DFT results

| Formula | Space group | System | Functional | E(1+/0) - E_VBM [eV] | E_CBM - E(1+/0) [eV] |
|---|---|---|---|---|---|
| CdGa4Sb4Se | R3m | Si on Ga's site, site 3a at 0 0 0.6 | DD-RSH-CAM | 0.91 | 0.00 |